DFT results

Task: estimate the PBEsol+DMFT result for a CrTaB4(11-20) slab (space group P6/mmm) (7.6 Å thick layer).
Answer: largest long-lived d-shell local moment in the paramagnetic state 0.689 μ_B, max. instantaneous d moment 2.012 μ_B and quasiparticle mass enhancement factor m*/m_b 1.385

Q: What does PBEsol+DMFT give for PdFe4Nb (space group F-43m)?
A: The largest long-lived d-shell local moment in the paramagnetic state is 1.414 μ_B and the max. instantaneous d moment is 2.209 μ_B.